{"formula": "aqueous cleavage of the Si-Br bond of Si(SiH3)3-Br (a cluster model of silicon after a halogen's etch) by HO2⁻ (keeping its O-O bond)", "case": "associative pathway, 3 additional explicit waters, etchant concentration 1 mol/L", "xc": "r2SCAN-D4/SMD//B3LYP-D4", "remark": "this method missed its lab check; no saddle was found, so a constrained structure stands in for it", "Gibbs energy of activation Δ‡G for TS1 measured from the isolated reactants (formation of the Si-O bond, 25 °C) [kJ/mol]": 19.8, "Gibbs energy of the Si–Br cleavage transition state (TS2) at 25 °C measured from the reactants at infinite separation [kJ/mol]": -55.1}